Calculated properties

According to RS-DDH, AuKF₆ (No. 148) (lattice fixed to that of RbAuF₆) has a calculated smallest direct gap of 6.838 eV.

According to DFT (r2SCAN), SrCd2Ga2 (I4/mmm) has a resistivity at 300 K of 12 μΩ cm.